crystal; system; method; remark; result
near-interface arsenic vacancy in the Al2O3/In-terminated InAs(001) stack; 2.0 Å into the InAs from interface 1, the upper cation-terminated (001) face of InAs against Al2O3; HSE06; "one site in one model; a nearby site is lower; a lower state of another sort isn't counted; includes a wider rearrangement of the stack; the defect moves or rebonds away from this site; this method missed its lab check"; Fermi level position above the InAs VBM where the stable charge state changes between +3 and +1 0.21 eV
In substituting for As near the interface between HfO2 and In-terminated InAs(001); 8.2 Å into the InAs from interface 1, the upper cation-terminated (001) face of InAs against HfO2, at a site bonded to 4 In; HISS; "one site in one model; a metastable level in HSE06; includes a wider rearrangement of the stack; its depth differs with its charge; the same calculation in HSE06 missed its lab check"; Fermi level position above the InAs VBM where the stable charge state changes between +4 and +3 0.09 eV